First-principles data

Formula; Symmetry; System; Functional; Remark; Result
4H-CSi; P6_3mc; B_Si-Mg_Si pair, 4H polytype, charge -1, C1 symmetry, local vibrational mode: the 3rd highest of 3, mostly of atoms other than the defect's B, in a phonon gap; r2SCAN; "its lab check passed, but had no case like this; the ground state's spin is unsure"; "harmonic vibrational wavenumber 657 cm^-1; ω_harm (defect B: ¹¹B → ¹⁰B) 660 cm^-1; wavenumber ν̃ in the harmonic approximation (C-13 rather than C-12 at a site 1.67 Å away from the defect's B) 649 cm^-1"
pristine MgO (100) facet; -; "F atom (bonded to Mo, and to Mg of the surface; one of 4 alike) of intact adsorbed MoF6, 0.71 nm⁻² coverage"; HSE06 ΔSCF on r2SCAN+rVV10 geometries; "not checked against measurements; a bond of the surface opens; less sure, as electrons probably drifted into a level that the hole pulls down"; chemical shift ΔE_b of the fluorine 1s binding energy relative to fluorine bonded to molybdenum in MoF6 vapour -3.18 eV
zinc-blende AsGa; F-43m; W_i defect, charge +2, spin 1, about C3v symmetry, nucleus: Ga with 4 As at 2.40 to 2.55 Å and 1 W at 2.56 Å, 2.56 Å from the atom with the most spin; DD-PBE0 on HSE06 geometries; -; spin-up minus spin-down electron count in the atom's Voronoi cell 0.008 electrons
a Si vacancy near the interface of HfO2/SiO2 on Si0.75Ge0.25(001) strained to Si; -; 7.3 Å into the Si0.75Ge0.25 from interface 4, the lower (001) face of Si0.75Ge0.25 against SiO2, at a site bonded to 1 Ge + 3 Si; HSE06; "one site in one model; a nearby site is lower; a lower state of another sort isn't counted; includes a wider rearrangement of the stack; not converged with the cell's size; this method missed its lab check"; "energy of the 0/-1 transition level relative to the valence-band edge of Si0.75Ge0.25 0.29 eV; (0/-1) charge transition level below the CBM of Si0.75Ge0.25 0.62 eV; thermodynamic charge-state transition energy (0/-1) measured from the valence band top of amorphous HfO2 3.76 eV; depth of the (0/-1) defect level below the conduction band edge of amorphous HfO2 1.79 eV; thermodynamic charge-state transition energy (0/-1) measured from the valence band top of amorphous SiO2 4.33 eV; depth of the (0/-1) defect level below the conduction band edge of amorphous SiO2 3.14 eV"
a bilayer of PtSSe (Se-Pt-S from the bottom) on HfS2 in AbC AcB stacking; -; sites lettered from the bottom, anions in capitals, strained to a common lattice; HSE06 on r2SCAN+rVV10 geometries; not checked against measurements; "energy of the valence band top at the Gamma point measured from the vacuum level above -6.977 eV; fraction of the VBM state localized on layer 1 from the bottom 0.00 %; fraction of the VBM state localized on layer 2 from the bottom 100 %; vacuum-aligned CBM at M (top-side vacuum reference) -5.754 eV; CBM weight on layer 1 from the bottom 100 %; CBM weight on layer 2 from the bottom 0.00 %"
β-Si3N4(0001) with 6.0 F and 6.0 NH per nm²; -; "etch step (*N)2SiF2 + FNO(g) → (*N)SiF3 + *N(NO) (FNO breaking the Si-N back bond; once the site has reacted with 1 HF; the site also has a dative bond to *NH2), 1.50 nm² cell"; HSE06-D3(BJ)//r2SCAN+rVV10; "not checked against measurements; other bonds change too"; E(product) − E(separated reactants) at the best site found -0.72 eV
elementary step (CH3)2NNH2* → CH3N(CH2)NH2* + H* on NH-covered Rh(111) with 7.9 preadsorbed NH per nm²; -; surface cell area 1.01 nm²; rev-vdW-DF2; the barrier may be too high, as the path starts above the reactants' lowest state; "TS C···H distance (bond cleavage) 1.64 Å; absolute value of the transition-state imaginary frequency, frozen slab 903 cm^-1; net charge on the adsorbate at the saddle point (Bader partitioning) 0.03 e; ΔE_ZPE‡ for the forward reaction -0.16 eV"
wurtzite AlN; -; C_N-Va_Al pair, total magnetization (μB): 0 for q = +2, 1 for q = +1; r2SCAN + one-dimensional multiphonon theory with HSE06 coupling; "it has rearranged away from the named sites; the same atoms are lower as another defect; one charge is never the lowest (negative U); an unsure charge correction; such values missed their lab check badly, and real capture can be far faster"; σ_p (direct multiphonon, 300 K, q = +1) 7.7e-21 cm²